With DFT-r2SCAN, we obtain for Sc$_2$ZrN$_3$ in P$\bar{3}$m1, No. 164 a shear modulus of 174 GPa and a Young's modulus of 416 GPa.
With r2SCAN+rVV10, we obtain for Cd$_4$Te$_2$SeS in Pc, No. 7 a shear modulus of 14 GPa and a Young's modulus of 39 GPa.
With r2SCAN+rVV10, we obtain for Li₂BaGeTe₄ in I4̄2m a shear modulus of 15 GPa and a Young's modulus of 38 GPa.
Calculations on Rb$_2$NaGdH$_6$ in Fm$\bar{3}$m, No. 225 with DFT-r2SCAN yield a shear modulus of 14 GPa and a Young's modulus of 34 GPa.
With DFT-r2SCAN, we obtain for MnB$_3$ in C2/m, No. 12 a shear modulus of 151 GPa and a Young's modulus of 360 GPa.
Calculations on Nb₂TcB₂ in P4/mbm with DFT-r2SCAN yield a shear modulus of 193 GPa and a Young's modulus of 472 GPa.
Calculations on Mg2GeTe4 in I-4 with r2SCAN+rVV10 yield a shear modulus of 15 GPa and a Young's modulus of 38 GPa.
Calculations on LiNiAu6 in Fm-3m with DFT-r2SCAN yield a shear modulus of 28 GPa and a Young's modulus of 78 GPa.